Computed values

* SnRb4S4 in P-43m, no. 215, at the lattice parameters of Cs4SnS4: PBEsol0 theoretical band gap 3.43 eV
* cubic perovskite ZrSrO3: HSE06 theoretical band gap 4.82 eV
* Lu2MgS4 thiospinel, initially I41/amd: PBE+D3 theoretical band gap 1.68 eV
* SnZnN2 in P-6m2, no. 187: LDA theoretical band gap 0.00 eV
* ordered GeS0.125Se0.875 in Cm, no. 8, ε_biax = +2.4% in the (001) plane, all other strains zero: HSE06@PBE theoretical band gap 1.53 eV
* Ti2Pd3 in Cmcm, +3.6% shear strain between [010] and [001]: r2SCAN theoretical band gap 0.00 eV
* Sn2ZrHfSe8 in C2, no. 5: HSE06@PBE (remark: doubtful: the step to a band edge, which was taken from another method's bands, may not hold here) theoretical band gap 1.72 eV
* Si5C in P3m1, no. 156, at the lattice parameters of Ge5C: PBEsol theoretical band gap 0.00 eV
* NaSr2SiBr in P4mm, on the lattice of NaSr2SiI: HSEsol theoretical band gap 0.00 eV
* Sn2HfS6 in C2/m, no. 12, under 4.5 GPa: rev-vdW-DF2 theoretical band gap 0.00 eV
* Al3NPAs in P3m1, no. 156, (0001) in-plane biaxial strain of +1%: PBEsol0 theoretical band gap 0.73 eV
* LiNaO8Cl2 in Amm2, no. 38, (100) in-plane biaxial strain of +2.4%: PBE theoretical band gap 5.35 eV